| formula | case | method | remark | out-of-plane electronic polarizability per area over ε0 (slope of the potential step against the field) [Å] |
|---|---|---|---|---|
| AbA-BcB-CaC-AbA stacked 4-layer WSe2 | stacking order: bottom → top, anions: uppercase, applied field: D/ε0 out of plane, positive direction: up, geometry: fixed | rev-vdW-DF2 | not checked against measurements | 22.71 |
| parallel vdW bilayer with the lower WSe2 layer on AbA sites and the upper MoSe2 layer on CaC sites | site labels in bottom-up order, uppercase anions, strained to be commensurate, applied vertical displacement field given as D/ε0, D > 0 upward, clamped-ion approximation | r2SCAN+rVV10 | not checked against measurements | 11.10 |
| a 4-layer stack of H-MoTe2 in AbA BcB AbA BcB stacking | sites lettered from the bottom, anions in capitals, in an applied vertical field D/ε0, positive upward, atoms held fixed | rev-vdW-DF2 | not checked against measurements | 25.60 |
| an antiparallel bilayer of WS2 on MoS2 in AbA BaB stacking | sites lettered from the bottom, anions in capitals, strained to a common lattice, in an applied vertical field D/ε0, positive upward, atoms held fixed | HSE06 on r2SCAN+rVV10 geometries | not checked against measurements | 10.09 |